Simulation summary

HSE06@PBE run on LiC (space group Immm, no. 71), (001) in-plane biaxial strain of -1.2% finished: computed lowest direct band-gap energy E_dir = 4.430 eV